Simulation summary

Within MACE-MPA-0 (machine-learned potential), a (010)-oriented surface of V3B4 (space group Immm) (4.5 Å thick film) is found to have a surface energy of 3.84 J/m2.

A (10-11)-oriented surface of TaCo6Ge6 (space group P6/mmm) (3.7 Å thick film) was studied in DFT-HSE06 (remark: doubtful: it includes the strain energy of another functional's geometry), where its surface energy equals 1.75 J/m2.